## ordered CaMg1.5Zn0.5 (#166), tin dopant on a zinc site (Sn_Zn), substituted fraction x = 1/4
HSE results
density of states within about 0.4 eV of the Fermi energy: 0.502 states/eV per atom

## Ti4MoC4N (R-3m)
r2SCAN-L results
density of states within about 0.4 eV of the Fermi energy: 0.343 states/eV per atom

## TaMoS2Te2 (#6), two-dimensional crystal, number of layers: 3
r2SCAN+rVV10 results
density of states within about 0.2 eV of the Fermi energy: 0.579 states/eV per atom

## LaPtAs (I41md), (110) surface, 5.9 Å film
TM results
E_vac − E_VBM: 3.62 eV